First-principles data

When Ta₃SbSe₁₀ [No. 99] is calculated with r²SCAN, the electronic DOS in a window of about ±0.4 eV centered on the Fermi energy is 0.315 states/eV per atom. We ran GGA-PBE on MnFePtNi₉ [No. 99] and found that its electronic DOS in a window of about ±0.4 eV centered on the Fermi energy is 1.089 states/eV per atom, its spin polarization near the Fermi level is -39.11 % and its largest on-site spin moment is 3.161 μB. When W3Ti4MoSi8 [Pm] is calculated with LAK, the electronic DOS in a window of about ±0.4 eV centered on the Fermi energy is 0.564 states/eV per atom. When NbWIr2O8 [Pm] is calculated with r²SCAN, the electronic DOS in a window of about ±0.4 eV centered on the Fermi energy is 0.367 states/eV per atom. When a 2D sheet of NiO is calculated with GGA-PBEsol, the electronic DOS in a window of about ±0.4 eV centered on the Fermi energy is 0.886 states/eV per atom, the spin polarization near the Fermi level is -42.28 % and the largest on-site spin moment is 0.865 μB. When ZrV5CN5 [P3m1] (+2% biaxial strain in the (0001) plane) is calculated with AM05, the electronic DOS in a window of about ±0.4 eV centered on the Fermi energy is 0.503 states/eV per atom. We ran GGA-PBE on IrRh [No. 47] and found that its electronic DOS in a window of about ±0.4 eV centered on the Fermi energy is 1.205 states/eV per atom. We ran MS2 on TiTaNbCo₉ [No. 99] (ε_biax = +2% in the (001) plane) and found that its electronic DOS in a window of about ±0.4 eV centered on the Fermi energy is 0.652 states/eV per atom, its E_strain is 11.89 meV atom⁻¹ and its average in-plane normal stress (+ tensile, − compressive) is 8.014 GPa. When RhCo [No. 194] is calculated with GGA-PBEsol, the electronic DOS in a window of about ±0.4 eV centered on the Fermi energy is 1.350 states/eV per atom, the spin polarization near the Fermi level is -19.89 % and the largest on-site spin moment is 1.803 μB. We ran r2SCAN+rVV10 on Ge₂SbAlTe₅ [No. 156] and found that its electronic DOS in a window of about ±0.4 eV centered on the Fermi energy is 0.172 states/eV per atom. We ran GGA-PBEsol on NaVPO5 [C2/c] (spins alternating (001) planes) and found that its electronic DOS in a window of about ±0.4 eV centered on the Fermi energy is 0.331 states/eV per atom, its largest on-site spin moment is 0.772 μB and its energy difference E − EFM (reference initialized as FM) is 88.96 meV per V atom. We ran GGA-PBE on Hf₃Zr₃CN₅ [No. 8] (uniaxially strained by +3% along [100]) and found that its electronic DOS in a window of about ±0.4 eV centered on the Fermi energy is 0.272 states/eV per atom, its E_strain is 11.69 meV atom⁻¹ and its uniaxial tensile stress (negative in compression) is 10.04 GPa. When LaGa₃ [No. 221] is calculated with GGA-PBEsol, the electronic DOS in a window of about ±0.4 eV centered on the Fermi energy is 0.490 states/eV per atom, the Voigt–Reuss–Hill shear modulus is 35.65 GPa, the VRH-averaged elastic modulus E is 91.06 GPa, the elastic stiffness coefficient c11 is 117.2 GPa, the elastic stiffness coefficient c12 is 43.56 GPa and the elastic stiffness coefficient c44 is 34.88 GPa. When Hf₂ZrC₃ [No. 69] is calculated with rev-vdW-DF2, the electronic DOS in a window of about ±0.4 eV centered on the Fermi energy is 0.138 states/eV per atom. We ran PBE+D3(BJ) on V₂WMoS₈ [No. 25] (ε_biax = -1.6% in the (010) plane) (remark: doubtful) and found that its electronic DOS in a window of about ±0.4 eV centered on the Fermi energy is 0.462 states/eV per atom. We ran optB88-vdW on CrMnPt₂Cd₂ [No. 6] and found that its electronic DOS in a window of about ±0.4 eV centered on the Fermi energy is 0.563 states/eV per atom and its largest on-site spin moment is 3.908 μB.